First-principles data

monoclinic MgCuGe₃N₅ (Cc, #9) was studied in DFT-r2SCAN, where its formation enthalpy equals -0.30 eV atom⁻¹.

GaMo2O6 (P42/mnm) (double counting: following, bands: r2scan, kelvin: 600) was studied in r2SCAN+DMFT at 600 K, paramagnetic, where its band gap of the paramagnetic state from DMFT equals 0.0 eV, its effective mass enhancement from dynamical mean-field theory equals 1.28, its γ_DMFT per f.u. equals 9.6 mJ/(mol K²), its largest dynamically screened local magnetic moment along a single axis in the paramagnetic phase (DMFT) equals 0.21 Bohr magnetons and its largest DMFT instantaneous local moment m_inst along the spin quantisation axis equals 1.57 Bohr magnetons.

Within DFT-r2SCAN, orthorhombic Cr₃BO₆ (Pnma, #62) is found to have a formation enthalpy of -2.46 eV atom⁻¹.

triclinic HfFe₂O₅ (P1̄, #2) was studied in r2SCAN+U, where its ρ_calc equals 6.33 g cm⁻³.

monoclinic Mn₃Al₂SiO₁₂H₂ (Pm, #6) was studied in r2SCAN+rVV10, where its formation enthalpy equals -2.36 eV atom⁻¹.

Within DFT-r2SCAN, MgIr2Zn5 (P4/mmm) is found to have a formation enthalpy of -0.30 eV atom⁻¹.

tetragonal SnZnAg₂ (P4/mmm, #123) was studied in r2SCAN+rVV10, where its ρ_calc equals 8.97 g cm⁻³, its energy relative to competing phases equals 113 meV/atom, its cohesive energy Ec equals 2.79 eV atom⁻¹ and its total density of states (TDOS) at EF equals 0.31 per eV per atom.

hexagonal InAuZn₂O₄ (P6̄m2, #187) was studied in DFT-HSE06, where its calculated minimum vertical gap between the valence and conduction bands equals 2.39 eV and its calculated band gap with SOC equals 0.73 eV.